Calculations on GaMo$_{3}$Te$_{3}$ in P6$_{3}$/m, No. 176 with r2SCAN+rVV10 yield a visible transmittance T$_{vis}$ at a film thickness of 10 nm of 18 %, a spectral width of the indefinite-permittivity range of 0.21 eV and an interband ε$_{2}$ averaged over 800–2500 nm of 3.8. Calculations on BaScPt in P4/nmm, No. 129 with r2SCAN+rVV10 yield a real part of the dielectric function at 633 nm of -4.6 and an ε″(633 nm) of 13.